reaction Al(CH3CH(CH2)CH3)3Cl* + Cu* → Al(CH3CH(CH2)CH3)2Cl* + Cu(CH3CH(CH2)CH3)* on Al/Cu-terminated θ-CuAl2(101) / harmonic transition-state theory on r²SCAN+rVV10//rev-vdW-DF2 (remark: the same calculation in rev-vdW-DF2 missed its lab check on barriers; a bond is so stretched that an adsorbate may be little more than its pieces; only an estimate, as no saddle converged) / log10 of the backward rate constant in site⁻¹ s⁻¹ at 300 °C and unit coverages 0.6
the reaction CH4* → CH3* + H* on Ru/Si-terminated CsCl-type RuSi(110) precovered with 8.2 CH3 per nm², 0.97 nm² cell / optB88-vdW//rev-vdW-DF2 (remark: not checked against measurements; the surface itself rearranges; the layer rearranges into a higher form than its reference, and a lower one may exist) / reaction energy with each species adsorbed separately 1.45 eV
Ga3AlP4 (No. 215), Ta atom occupying a Ga lattice site, an ordered alloy / DFT (r2SCAN) (remark: this charge state isn't settled) / tantalum Bader net charge at a total defect charge of -1 1.32 e
transformation of H2O plus Al(OH)2(AsH2)(H2O) into AsH3 plus Al(OH)3(H2O) under aqueous conditions, undissociated molecules at 1 mol/L in pure water, no explicit solvent / r²SCAN-D4/SMD//B3LYP-D4 (remark: checked against only a few measurements) / Gibbs free energy of reaction at 25 °C -85.3 kJ mol⁻¹
Ru(0001) slab with an ordered (2×2) overlayer of O adatoms in threefold hcp positions (¼ monolayer), surface Ru atom (bonded to O and 9 Ru, and to Pt of the adsorbate; 1.1 Å below the adsorbate-free surface's top heavy atom; one of 3 alike) beside intact adsorbed Pt(MeCp)Me3, coverage 0.99 per nm² / r²SCAN ΔSCF on r²SCAN+rVV10 geometries (remark: its lab check passed, but had no case like this; partly dissociated, with a bond stretched by over 18%) / binding energy of the Ru 3d5/2 photoemission line (zero at the Fermi level, calibrated using one measured line) 280.09 eV / Ru 3d5/2 binding energy shift relative to the substrate peak 0.10 eV / ΔBE_initial(Ru 3d5/2) vs. substrate peak 0.15 eV / ΔBE_final(Ru 3d5/2) vs. substrate peak -0.05 eV
stepped Nb(110) surface with a single Bi adatom at a close-packed step / transition-state theory on RPBE with PBEsol's prefactor (remark: the same calculation in r2SCAN+rVV10 missed its lab check on barriers; the slab's magnetism may be an artefact; the prefactor is assumed, and may be tenfold off) / exchange rate per path for step descent at 25 °C 0.017 s⁻¹ / exchange rate per path for step descent at 100 °C 10 s⁻¹ / exchange rate per path for step descent at 250 °C 15000 s⁻¹ / exchange rate per path for step descent at 400 °C 860000 s⁻¹
the gas-phase protolysis RuF5 + CH3CH(CH3)OH → Ru(CH3CH(CH3)O)F4 + HF / ωB97X-D3(BJ) / internuclear separation of the reacting Ru–F bond in the first reactant 1.83 angstrom / BO_Mayer(Ru–F) of the reacting bond in reactant 1 0.89 / q_Hirshfeld(Ru) in the first reactant 1.02 e / second reactant's reacting H–O bond length 0.96 angstrom / Mayer bond order of the second reactant's reacting hydrogen–oxygen bond 0.98
Ir(111) with one fcc-bound O atom per four top-layer Ir atoms (2×2 periodicity), O atom (bonded to C and Ti, and to Ir of the surface; one of 3 alike) of intact adsorbed Ti(OMe)4, coverage 0.98 per nm² / PBEsol ΔSCF on r²SCAN+rVV10 geometries (remark: not checked against measurements; a bond of the surface opens) / core-level O 1s binding-energy shift (relative to O bonded to C and Ti in gaseous Ti(OMe)4, after adding the adsorbate-free surface's work function) -0.27 eV